First-principles data

Within DFT-r2SCAN, PtAlO2 [R-3m] is found to have an elastic stiffness constant C11 of 407 GPa, an elastic stiffness constant C12 of 137 GPa, an elastic stiffness constant C13 of 92.7 GPa, an elastic stiffness constant C33 of 738 GPa, an elastic stiffness constant C44 of 72.3 GPa and an elastic stiffness constant C14 of 4.0 GPa.

Within DFT-r2SCAN, SrAu₄In₅ [No. 12] is found to have a ρλ along the worst axis of 39.6 ×10⁻¹⁶ Ω m².

Li₃Mg₂SbO₆ [No. 12] was studied in DFT-r2SCAN, where its conduction-band effective mass equals 0.56 m0.

Within DFT-r2SCAN, Sr₂Sc₂Si₂O [No. 139] is found to have a Sc quadrupolar coupling magnitude of 8.74 MHz, a highest nuclear quadrupole resonance frequency of scandium of 1.76 MHz, an electric field gradient Vzz at Si of 0.00 ×10²¹ V/m², an electric field gradient Vzz at O of -0.39 ×10²¹ V/m², an O-site field-gradient asymmetry parameter of 0.00 and an O quadrupolar coupling magnitude of 0.241 MHz.

Within DFT-r2SCAN, SrPd₄GaSn₂ [No. 166] is found to have a real dielectric function ε1(633 nm) of -6.0 and an imaginary part of the dielectric constant at a wavelength of 633 nm of 12.

Within DFT-r2SCAN, La2TiIr3Si4 [P-4m2] is found to have an Ir–Si nearest-neighbor distance of 2.43 Å, a Ti–Si nearest-neighbor distance of 2.55 Å and a La–Si nearest-neighbor distance of 3.20 Å.

Within r2SCAN+rVV10, Cs3Bi2P3S12 [P21/c] is found to have an effective hole mass parallel to b of 0.95 m0 and a mh at 2° to [100] of 37 m0.

In₃AsSe₂S [No. 31] was studied in r2SCAN+rVV10 shifted to the HSE06 gap, where its long-wavelength refractive index equals 2.70, its ε∞ equals 7.32, its refractive index at a wavelength of 589 nm equals 3.00, its birefringence in the long-wavelength limit equals 0.046, its optical anisotropy Δn (589 nm) equals 0.266 and its photon energy hν at the 1 per micron onset of direct absorption equals 1.44 eV.

CsCeCuI₆ [No. 5] was studied in r2SCAN+rVV10, where its ⟨V_Bader⟩(Cs) equals 41.1 Å3, its ⟨V_Bader⟩(Ce) equals 20.8 Å3, its ⟨V_Bader⟩(Cu) equals 15.8 Å3 and its ⟨V_Bader⟩(I) equals 52.3 Å3.

Sr₃Co₂RhO₉ [No. 5] was studied in r2SCAN+U, where its ⟨V_Bader⟩(Sr) equals 15.6 Å3, its ⟨V_Bader⟩(Co) equals 7.3 Å3, its ⟨V_Bader⟩(Rh) equals 9.4 Å3 and its ⟨V_Bader⟩(O) equals 12.1 Å3.

Na₂ScPaTe₄ [No. 10] was studied in r2SCAN+rVV10, where its net spin moment equals 0.00 Bohr magnetons per atom.

Within DFT-r2SCAN, Pd8As [I4/mmm] is found to have a 400–700 nm absorption cross section per volume of a sphere in water in the small-particle limit of 16 μm²/μm³ and a 700–1350 nm absorption cross section per volume of a sphere in water in the small-particle limit of 2.9 μm²/μm³.